Computed values

According to transition-state theory on ωB97M-V//PBE0-D3(BJ), the gas-phase reaction Ag(NEtMe) → AgH + MeN=CHMe (remark: not checked against measurements) has a log10 of the HPL rate constant k∞ in s⁻¹ at 200 °C of -2.0, a log10 of the HPL rate constant k∞ in s⁻¹ at 300 °C of 0.7 and a log10 of the HPL rate constant k∞ in s⁻¹ at 400 °C of 2.6.

According to transition-state theory on ωB97M(2)//PBE0-D3(BJ), the gas-phase reaction In(NMe2) → InH + MeN=CH2 (remark: not checked against measurements; the saddle lies below the separated products) has a log10 of the HPL rate constant k∞ in s⁻¹ at 200 °C of -1.7, a log10 of the HPL rate constant k∞ in s⁻¹ at 300 °C of 1.0 and a log10 of the HPL rate constant k∞ in s⁻¹ at 400 °C of 3.0.

At the transition-state theory on CCSD(T)//PBE0-D3(BJ) level, the gas-phase reaction GaCl2(OiPr) → GaCl2(OH) + propene (remark: not checked against measurements) shows a log10 of the HPL rate constant k∞ in s⁻¹ at 200 °C of -13.7, a log10 of the HPL rate constant k∞ in s⁻¹ at 300 °C of -8.9 and a log10 of the HPL rate constant k∞ in s⁻¹ at 400 °C of -5.5.

At the transition-state theory on ωB97M(2)//PBE0-D3(BJ) level, the gas-phase reaction V(tBu)4 → VH(tBu)3 + Me2C=CH2 (remark: not checked against measurements) shows a log10 of the HPL rate constant k∞ in s⁻¹ at 200 °C of -1.2, a log10 of the HPL rate constant k∞ in s⁻¹ at 300 °C of 1.1 and a log10 of the HPL rate constant k∞ in s⁻¹ at 400 °C of 2.7.